We ran r2SCAN on orthorhombic dipotassium molybdate (K<sub>2</sub>MoO<sub>4</sub>) (space group Pnma, No. 62) and found that its formation energy is -2.27 eV/atom. When K2MoO4 (C2/m) is measured, the formation enthalpy is -1498.7 kJ/mol (298 K).
We ran r2SCAN on tetragonal BiLa<sub>3</sub>O<sub>4</sub>I<sub>4</sub> (space group P4mm, No. 99) and found that its formation energy is -2.57 eV/atom.
We ran PBEsol on Al<sub>3</sub>InP<sub>4</sub> (1.15 µm, 1e15 cm⁻³ doping) and found that its energy above the binaries is 8.6 meV per atom.
When a (001) slab of tetragonal BaRu<sub>2</sub>Sb<sub>2</sub> (barium ruthenium antimonide) (space group I4/mmm, No. 139) is calculated with r2SCAN, the surface energy is 0.59 J/m2.
We ran r²SCAN+rVV10 on monoclinic Bi<sub>5</sub>VO<sub>16</sub>As<sub>2</sub> (space group P2, No. 3) and found that its density is 7.99 g/cm³, its energy above competing phases is 32 meV/atom and its cohesive energy is 4.45 eV/atom.
We ran r2SCAN on a (11-20) slab of rhombohedral Hf<sub>3</sub>Cu<sub>3</sub>Sn<sub>3</sub>Sb (hafnium copper tin antimonide) (space group R3c, No. 161) and found that its surface energy is 1.11 J/m2.
When CuAl2-type iron distannide is calculated with r2SCAN, the largest atomic moment is 2.50 μB, the magnetisation is 0.00 T, the size of the spin polarisation at Fermi level is 0.0 % and the lead of parallel spins over the best other order is -63 meV per magnetic atom. Experimentally, it has an ordered moment of 1.6 μB (tetragonal, for Fe, neutron diffraction).
When wülfingite (zinc(II) hydroxide) is calculated with r²SCAN+rVV10, the density is 3.24 g/cm³, the energy above competing phases is 9 meV/atom and the cohesive energy is 3.71 eV/atom. Measurements on it find a density of 3.053 g/cm³ (orthorhombic, 298 K).
When orthorhombic magnesium tellurite (MgTeO<sub>3</sub>) (space group Pnma, No. 62) is calculated with HSE06, the calculated band gap is 4.64 eV.
We ran PBE on the cubic ordered Ba<sub>0.5</sub>Ca<sub>0.5</sub>Rh<sub>2</sub> (100) surface (space group F-43m, No. 216) and found that its work function is 2.97 eV.
We ran r2SCAN on interstitial He in YTaC2 (space group R-3m) and found that its binding energy of one added He atom is -3.15 eV, its volume that one added He atom takes up is 4.8 Å³ and its change of the cell's net moment with one He atom added is 0.00 μB.
When Au solute in Cu under −1.5 GPa at T = 410 °C is calculated with PBEsol energies in the five-frequency model (remark: positive pressure is hydrostatic tension), the activation energy of the solute's diffusion is 2.06 eV.
We ran PBE on the (111) surface of L12 Pt3In (space group Pm-3m) and found that its work function is 4.87 eV.
When CuGaSe<sub>2</sub>–27% CuGaS<sub>2</sub> solid solution with 10^18 cm⁻³ Mg doping, grown at 575 °C (Cu share 0.9, anion share 0.9) is calculated with VASP (PBEsol), the supersaturation is -0.352 eV.
When tetragonal InSr<sub>2</sub>O<sub>3</sub>Cl (space group P4/nmm, No. 129) is calculated with r²SCAN+rVV10, the density is 5.15 g/cm³, the energy above competing phases is 23 meV/atom and the cohesive energy is 4.99 eV/atom.
When orthorhombic tantalum oxytrifluoride (TaOF<sub>3</sub>) (space group Cmcm, No. 63) is calculated with r2SCAN, the magnetic moment is 0.00 μB/atom.
When the (101) surface of L10 PtZn (space group P4/mmm) is calculated with PBE, the work function is 4.95 eV.
We ran r²SCAN+rVV10 on Ac3InN (space group Pm-3m) and found that its density is 8.87 g/cm³, its energy above competing phases is -89 meV/atom, its cohesive energy is 4.68 eV/atom and its states at Fermi level is 0.39 per eV per atom.
When the orthorhombic CoGeTe (001) surface (space group Pbca, No. 61) is calculated with RPBE, the adsorption energy of C by RPBE is 3.42 eV, the adsorption energy of CH3 by RPBE is 1.29 eV and the adsorption energy of C less that of CH3 by RPBE is 2.13 eV.
We ran r2SCAN on SrRe2P2 (space group I4/mmm) and found that its formation energy is -0.57 eV/atom.
When benitoite-type TiBaGe<sub>3</sub>O<sub>9</sub> is calculated with r2SCAN, the magnetic moment is 0.00 μB/atom.
We ran our DFT code (PBEsol) on GaN: GaN with 1 C and 3 F added, in charge state −1, structure d5d169 and found that its energy from the start is -1.67 eV.
When the tetragonal LaKSbH (001) surface (space group P4/nmm, No. 129) is calculated with r²SCAN+rVV10, the work function is 2.74 eV.
We ran PBEsol with Hubbard-I f levels on CeRh6Si4 (space group P-6m2) and found that its calculated gap in the Hubbard-I limit, where it is zero or a 4f level sets it is 0.0 eV.